Calculated properties

Compound & Symmetry & Case & Method & Remark & Result \\
\hline
m-HfO$_{2}$ & - & silicon–titanium defect pair (Si$_{\mathrm{Hf}}$–Ti$_{\mathrm{Hf}}$), charge -1, spin 1/2, about C1 symmetry, nucleus: Ti with 7 O at 2.01 to 2.33 Å and 1 Si at 2.83 Å, part of the defect and with the most spin & DD-PBE0 on HSE06 geometries & - & Voronoi atomic spin population ρ 0.900 electrons \\
amorphous In$_{2}$O$_{3}$ & - & O atom (bonded to 4 In at 2.12 to 2.36 Å), quenched sample no. 7, free of defects & HSE06 on r2SCAN geometries & such values missed their lab check; a learned potential made the glass & ¹⁷O quadrupole coupling constant (C_Q) -3.24 MHz \\
single Hf atom adsorbed at the B step edge (triangular microfacet) of Al(111) & - & - & r2SCAN+rVV10 & the adatom is metastable, as it's lower once it enters or rearranges the surface & nearest-neighbour distance to Al at the foot of the step 2.69 angstrom; magnitude of the Hirshfeld spin moment at the step's foot 0.00 μ_B \\
a-Si$_{3}$N$_{4}$ surface (4.3 NH$_{2}$ nm⁻², 4.3 NH nm⁻²) & - & band of the symmetric N-H stretch of weakly hydrogen-bonded NH2 bonded to Si (one mode per cell) at the reacting site before the step N-H* + HfCl4 → N-HfCl3* + HCl, A$_{cell}$ = 1.2 nm² & DFT-PBEsol & one small patch, and a learned potential made the glass & mean bond distance of the stretching bonds 1.030 angstrom \\
wurtzite GaN & P63mc & Li on Ga's site next to Mn on Ga's site, charge +1, spin 1/2, about Cs symmetry, nucleus: Ga with 4 N at 1.93 to 1.95 Å, 5.19 Å from the atom with the most spin & r2SCAN on HSE06 geometries & the ground state is unsure; may not be the lowest state of this charge; may be spin-contaminated & e²qQ/h for ⁶⁹Ga 11.2 MHz; Voronoi atomic spin population ρ 0.005 electrons \\
Ga-Zn-O in the amorphous phase (Ga:Zn at. ratio 1:5) & - & O atom (bonded to 1 Ga and 2 Zn; 3.76 Å from the defect) at an O vacancy holding one H (charge +1; as H on metal; the missing O was bonded to 1 Ga and 3 Zn; nearest metals Zn at 1.9 Å, Ga at 2.0 Å, Zn at 2.0 Å, Zn at 2.4 Å and Zn at 3.1 Å) & DFT (r2SCAN) & not checked against measurements; a learned potential made the glass; without the cell's charged background, about 0.2 eV higher per unit of positive charge; with the core hole its sign may differ & initial-state oxygen 1s core-electron binding energy minus its mean value in the film without defects -0.11 eV; initial-state chemical shift of the O 1s XPS binding energy from the same atom's defect-free value 0.26 eV \\
IrSi & Pnma & MnP-type structure, axes b < a < c, in shear on (001) along [010], other stresses relaxed & RPBE & - & true shear stress at a shear strain of 1.4% 1.61 GPa; true shear stress at a shear strain of 3.5% 4.01 GPa; true shear stress at a shear strain of 7% 7.89 GPa; true shear stress at a shear strain of 10.5% 11.4 GPa; true shear stress at a shear strain of 12.2% 12.6 GPa; true shear stress at a shear strain of 13.1% 12.4 GPa \\
(100) surface of Si$_{0.5}$Ge$_{0.5}$ in the 2×1 reconstruction with one H at each end of every dimer & - & etch step (*Si)2SiH2 → the surface without it + SiH2(g) (SiH2 leaving; once the site has reacted with 1 H2), reactant geometry at Si: r(Si–H) = 1.49, 1.49 Å and r(Si–Si) = 2.35, 2.35 Å, scissile bond 2.35 Å, A$_{cell}$ = 1.22 nm² & HSE06-D3(BJ)//r2SCAN+rVV10 & r2SCAN+rVV10 missed its lab check on barriers; no saddle was found; one random arrangement of the alloy & forward barrier height ΔE‡ 5.02 eV \\
amorphous In-Zn oxide (In:Zn = 1:2) & - & Zn atom (bonded to 5 O; 3.95 Å from the defect) at an O vacancy (charge 0; the missing O was bonded to 3 Zn; nearest metals Zn at 1.5 Å, Zn at 1.7 Å, Zn at 1.7 Å, Zn at 2.9 Å and Zn at 3.2 Å) & HSE06 on r2SCAN geometries & such values missed their lab check; a learned potential made the glass; the sign means little, as η is near 1 & ⁶⁷Zn NMR quadrupolar coupling parameter C_Q 12.6 MHz \\
Nb$_{2}$N & P$\bar{3}$1m & oxygen diffusing interstitially & RPBE on rescaled r2SCAN geometries & not checked against measurements & E$_{m}$ (3D diffusion, without ZPE) 2.46 eV; energy barrier to diffusion in 3D with zero-point vibrational energy from r2SCAN 2.46 eV \\
4H-SiC & - & carbon–carbon defect pair (C$_{\mathrm{Si}}$–C$_{\mathrm{Si}}$), 4H polytype, charge +1, spin 1/2, on the quasi-cubic site of Si and the quasi-cubic site of Si, about C1 symmetry, nucleus: C with 4 Si at 1.87 to 1.90 Å, 2.92 Å from the atom with the most spin & PBEsol on HSE06 geometries & - & ¹³C isotropic hyperfine parameter a$_{iso}$ 12.1 MHz; ¹³C anisotropic hyperfine parameter b (A∥ = a + 2b) 5.13 MHz; Voronoi atomic spin population ρ 0.047 electrons \\
Si-N bond scission by aqueous H$_{3}$PO$_{4}$ in SiF$_{3}$-NHSiH$_{3}$ (a model cluster for Si3N4) & - & 1 more explicit water molecule(s), etchant 1 M, non-lowest associative channel & LC-ωPBE-D3(BJ)/SMD//B3LYP-D4 & this method missed its lab check; ωB97M-V's Si-N barriers are far below those from measured etch rates & Gibbs energy of activation at 25 °C taken as the largest increase from the reactants or any preceding minimum 57.1 kJ mol⁻¹ \\
a-Si:H (10% H, H$_{12}$Si$_{108}$ cell) & - & reaction Si-H + HBr → Si-Br + H2 of one molecule with one Si-H bond, d(Si–H) = 1.49 Å, site selected for a low-lying TS, Si attacked (Si–H 1.49 Å, Si–Si 2.37, 2.42, 2.48 Å), H leaving (bonded to 1 Si) & PBE0-D3(BJ) on r2SCAN+rVV10 geometries & barely checked against measurements; a learned potential made the glass; other bonds change too; probably about 0.2 eV too low, to judge by coupled cluster on molecules; the highest of 3 saddles; a higher saddle may lie on the way; the gap nearly closes, so one determinant may be unreliable & E$_{a}$ (from the molecule's lowest state next to the bond) 0.42 eV \\
amorphous In-Ga-Zn-O (In:Ga:Zn = 1:4:1) & - & Ga atom (with a share of the trapped electrons; neighbours O at 1.88, 1.89 and 2.01 Å; nearest metal Ga at 2.43 Å; 1.48 Å from the defect) at an O vacancy (charge 0; the missing O was bonded to 3 Ga; nearest metals Ga at 1.5 Å, Ga at 1.6 Å, Ga at 2.6 Å, Ga at 3.5 Å and Zn at 3.5 Å) & LAK on r2SCAN geometries & such values missed their lab check; a learned potential made the glass; the sign means little, as η is near 1 & ⁷¹Ga NMR quadrupolar coupling parameter C_Q -29.3 MHz; electric field gradient asymmetry parameter 0.99 \\
an NbOI2-type monolayer of NbOClI (Cl and I on alternate bridges, with the metals paired across Cl) & - & in a form with the cell's two metals shifted opposite ways, on its own relaxed lattice & DFT (r2SCAN) & not checked against measurements & total energy with respect to the polar structure 4.14 meV per 8-atom cell \\
low-cristobalite SiO$_{2}$(101) (single-silanol coverage: 4.9 nm⁻²) & - & band of the O-C stretch of CH3 bonded to O (2 modes per cell) at the reacting site after the step O-H* + Si(nPr)(OMe)3 → O-Si(nPr)(OMe)2* + MeOH, A$_{cell}$ = 1.6 nm² & r2SCAN+rVV10 & not checked against measurements; the product may have lower forms & I$_{IR}$ per cell (E ⊥ surface) 200 km/mol \\
α-Ga$_{2}$O$_{3}$ & - & nickel incorporated on the gallium sublattice & hybrid DFT (HSE06) & this charge state isn't settled & shortest Ni–O bond length, q = +3 1.80 angstrom; Ni displacement from the ideal lattice site, charge state +3 0.30 angstrom \\
amorphous In-Ga-Zn-O (In:Ga:Zn = 3:2:1) & - & O atom (bonded to 1 In and 2 Ga at 1.84 to 2.23 Å), quenched sample no. 4, free of defects & DFT (r2SCAN) & such values missed their lab check; a learned potential made the glass & ¹⁷O quadrupole coupling constant (C_Q) 4.11 MHz; electric field gradient asymmetry parameter 0.20 \\
Mo & Im$\bar{3}$m & substitutional cadmium atom & RPBE on r2SCAN geometries & not checked against measurements & heat of solution of Cd from bulk cadmium 1.74 eV \\
clean Ru(0001) & - & band of the bend of CH bonded to two C and two Ru (mixed with the bend of CH bonded to two C and Ru; skeletal bend at CH bonded to two C and two Ru; the lower in wavenumber of 2 such; one mode per cell) at the reacting site before the step C5H5* → C5H4* + H* (earlier: Cp is adsorbed alone), A$_{cell}$ = 1.0 nm² & rev-vdW-DF2 & such values missed their lab check in r2SCAN+rVV10 & harmonic frequency ω 767 cm⁻¹ \\
clean Pd(111) & - & ordered monolayer of the amine C12H27N (R-NH2 → RNH2*, R = dodecyl), packing density 4.36 molecules/nm², 2 per supercell & optB88-vdW on rev-vdW-DF2 geometries & not checked against measurements; r2SCAN+rVV10's magnetism here may be an artefact & SAM formation energy per molecule vs the unfunctionalized surface and gas-phase precursor (negative if exothermic) -2.21 eV \\
displacement of one H$_{2}$O from [Fe(CN)(H$_{2}$O)$_{5}$]²⁺(aq) by CN⁻(aq) to form [Fe(CN)$_{2}$(H$_{2}$O)$_{4}$]⁺(aq) & - & ligand, in any protonation state: cyanide & ωB97M-V/SMD//B3LYP-D4 with no outer waters & this method missed its lab check; the method's mean absolute error on like measurements is 9.3 log units & log K for binding at 25 °C 10.1; ΔG°_rxn(25 °C) -57.7 kJ mol⁻¹ \\
single Ag adatom on the hydroxylated (0001) surface of α-Al$_{2}$O$_{3}$, 15.3 bridging OH groups per square nanometre & - & - & DFT-PBEsol & the same calculation in r2SCAN+rVV10 missed its lab check on metal adatoms & E$_{ads}$ (vs. isolated atom, negative = bound) -0.453 eV; adsorption energy from the free atom, in one structure with a surface group's bond to H opened 0.570 eV \\
clean (001)-oriented C54 TiSi$_{2}$ surface & - & surface Ti atom (bonded to 8 Si, and to Cl of the adsorbate; 0.1 Å above the adsorbate-free surface's top heavy atom; one of 2 alike) beside intact adsorbed MoCl5, surface coverage 0.64 nm⁻² & r2SCAN on r2SCAN+rVV10 geometries & the thin slab distorts; the surface is metastable, as it has a lower form; at best metastable, as a reacted form is lower & Bader atomic charge q(Ti) in the electronic ground state 1.32 e; Ti atomic spin moment (ground state) -0.01 μ_B \\
Ni & Fm-3m & free-standing 0.8 nm thick (111) film, 4 atomic layers, 300 K, current along [1-21] & r2SCAN on rescaled PBEsol geometries & not checked against measurements & Sharvin conductance per unit width with E$_{F}$ shifted by -0.2 eV 14.6 G₀/nm; Sharvin conductance per unit width with E$_{F}$ shifted by -0.1 eV 14.6 G₀/nm; Sharvin conductance per unit width with E$_{F}$ shifted by +0.1 eV 16.2 G₀/nm; Sharvin conductance per unit width with E$_{F}$ shifted by +0.2 eV 16.4 G₀/nm \\
the reaction H2* → 2 H* on Al/Sc-terminated Al3Sc(111) precovered with 16.4 Al per nm² & - & 1.16 nm² cell & r2SCAN+rVV10//rev-vdW-DF2 & the same calculation in rev-vdW-DF2 missed its lab check on clean surfaces' barriers & forward activation barrier from the adsorbed reactant 0.76 eV; transition-state level on the energy profile, with the gas-phase reactant as zero 0.71 eV \\
α-AlF$_{3}$(01$\bar{1}$2) with one extra AlF$_{3}$ formula unit & - & ligand transfer F* + Zn(acac)2 → acac* + ZnF(acac), which hands acac to the added Al atom (originally bonded to 5 F), A = 1.92 nm² per surface cell & ωB97M-V//r2SCAN+rVV10 & not checked against measurements; the product has a lower form & ΔE$_{rxn}$ (separated reactants → separated products) 0.22 eV \\
bare (100)-oriented TiN surface & - & ordered monolayer of the sulfonic acid C6H6O3S (R-SO3H → RSO3* + ½ H2, R = phenyl), packing density 3.74 molecules/nm², 1 per supercell & rev-vdW-DF2 & this kind of calculation missed its lab check; such tilts were far too large & polar angle of the tail axis measured from the substrate normal 39 degrees \\
clean Ta(110) & - & Cl atom (bonded to 3 Ta of the surface; one of 2 alike) of the adsorbed product of the step WCl4* → WCl3* + Cl* (earlier: WCl5 dissociates at its bond to Cl), surface coverage 0.81 nm⁻² & RPBE ΔSCF on r2SCAN+rVV10 geometries & not checked against measurements; the product may have lower forms & ΔBE(Cl 2p3/2) vs. Cl bonded to H in HCl(g) (adsorbate-free surface work function Φ added) -3.01 eV \\
Cl interstitial in an amorphous Ga-Zn mixed oxide (Ga:Zn = 2:1 by moles of metal) & - & - & DD-PBE0 & a learned potential made the glass; not checked against measurements; a lower hop is often missed; one hop doesn't show how mobile it is & σ(E$_{m}$,min) over sites, Cl single hop, q = -1 0.28 eV \\
the gas-phase protolysis Sn(CH3)4 + HCl → Sn(CH3)3Cl + CH4 & - & - & CCSD(T)//ωB97X-D3(BJ) & - & ΔH$_{r}$(T = 298 K) -124.9 kJ mol⁻¹ \\
a-Ta$_{2}$O$_{5}$ & - & reaction Ta-O + H2S → Ta-SH + H-O of one molecule with one Ta-O bond, lowest-lying among such bonds considered & PBE0-D3(BJ) on r2SCAN+rVV10 geometries & barely checked against measurements; a learned potential made the glass; probably about 0.2 eV too low, to judge by coupled cluster on molecules; the search is unsure in glasses with a metal; not counting bonds whose product is barely a minimum; the attacked bond doesn't fully break; a higher saddle may lie on the way & transition-state energy relative to the gas-phase molecule and pristine glass 0.69 eV \\